Simulation summary

freestanding anatase (I41/amd) TiO2 (101) slab with 6 cation layers, 2×1 in-plane supercell, bare slab, 1 Zn replacing Ti plus 1 O vacancy in a 39 Å² cell, dopants in the topmost cation layer | LDA on r2SCAN+rVV10 geometries (remark: not checked against measurements) | solution energy (taking up wurtzite ZnO and giving off rutile TiO2): 0.728 eV per Zn | doping-induced change in the vacuum level difference (dopant-side surface minus opposite surface): -0.15 eV
unsupported 6-cation-layer (100) slab cleaved from ferroelectric o-Hf0.5Zr0.5O2 (Pca21), polarization parallel to c, Hf–Zr alternating plane stacking, 1 by 2 cell, uncovered surfaces, 1 Zn for Hf with 1 O vacancy per 51 Å² of cell area, dopants mid-slab | LDA on r2SCAN+rVV10 geometries (remark: not checked against measurements; the doped film is only metastable; includes a rearrangement of a face) | Zn incorporation energy (source: wurtzite ZnO, sink: monoclinic HfO2): 1.493 eV per Zn